DFT results

[r²SCAN] LiAgIn2S4 [I-4]: bulk modulus = 48 GPa
[r2SCAN+rVV10] C18H18Cu3N18Na2O6 [P-1]: bulk modulus = 14 GPa
[r²SCAN] YCo4B4 [P4_2/n]: bulk modulus = 224 GPa
[r²SCAN] cesium tetradecahydrononaborate [P-1]: bulk modulus = 9 GPa
[r²SCAN] NaCl-type cadmium(II) sulfide: bulk modulus = 82 GPa; vs measured: CdS (greenockite, P63mc): bulk modulus 60.7 GPa (single crystal, 298 K, adiabatic, constant electric field)
[r²SCAN] Ti3CO2 [Fddd]: bulk modulus = 230 GPa
[r²SCAN] strontium hexafluorogermanate [R-3]: bulk modulus = 12 GPa
[r2SCAN+rVV10] La8SnBi3Te4 [R-3m]: bulk modulus = 56 GPa